r2SCAN+rVV10 with HSE06 band edges run on C16H6O8Pb2 (space group C2/m, no. 12), hydrogen monovacancy (VH), site 8j at 0.09 0.38 0.72 finished: zero-phonon line (ZPL) for electron capture at q = +1 = 1.70 eV, Franck–Condon shift for electron capture at charge +1 = 1.31 eV
r2SCAN with HSE06 band edges run on tetragonal zirconium(IV) oxide, interstitial oxygen (O(i)) finished: zero-phonon line (ZPL) for electron capture at q = 0 = 2.97 eV, Franck–Condon shift for electron capture at charge 0 = 2.90 eV, average vibrational quantum for electron capture by a centre of charge 0 = 74 meV, lower bound on the electron–phonon coupling strength (Huang–Rhys S) for electron capture at defect charge 0 = 39.2, classical energy barrier to non-radiative electron capture by the defect in charge state 0 = 0.00 eV
r2SCAN with HSE06 band edges run on gittinsite (CaZrSi2O7), antisite calcium on the zirconium sublattice (CaZr) finished: zero-phonon line (ZPL) for electron capture at q = -1 = 4.30 eV, Franck–Condon shift for electron capture at charge -1 = 1.35 eV, average vibrational quantum for electron capture by a centre of charge -1 = 77 meV, lower bound on the electron–phonon coupling strength (Huang–Rhys S) for electron capture at defect charge -1 = 17.6, classical energy barrier to non-radiative electron capture by the defect in charge state -1 = 1.62 eV, vertical emission energy for radiative electron capture by the -1 state = 2.96 eV
r2SCAN+rVV10 with HSE06 band edges run on C4H5AgN2 (space group P2_1/c, no. 14), oxygen at the nitrogen position (ON), site 4e at 0.34 0.75 0.36 (remark: further charges may be stable) finished: ZPL position for hole capture by a center of charge -1 = 2.36 eV, Franck-Condon shift d_FC for capture of a hole by a center of charge -1 = 0.48 eV, ⟨ħω⟩ (h⁺ capture, initial q = -1) = 83 meV, ΔE_b (classical, nonradiative hole capture, q = -1) = 1.84 eV, E_em (radiative h⁺ capture, initial charge -1) = 1.88 eV, full width at half maximum of the emission band at room temperature for hole capture at charge -1 = 0.49 eV